Calculated properties

Crystal & Symmetry & Method & CBM effective mass [m₀] \\
\hline
AlSiGe2C3N & Pm & DFT (PBEsol) & 0.36 \\